Computed values

SrCa2H6 in P-3m1
functional: r2SCAN+rVV10
formation enthalpy: -0.65 eV per atom

Zr5CdPb3 in P63/mcm
functional: r2SCAN
formation enthalpy: -0.35 eV per atom

antiperovskite Ca3SnO in Pm-3m
functional: HSE06
formation enthalpy: -1.67 eV per atom

Cs2NaGaP2 in Ibam
functional: r2SCAN+rVV10
formation enthalpy: -0.63 eV per atom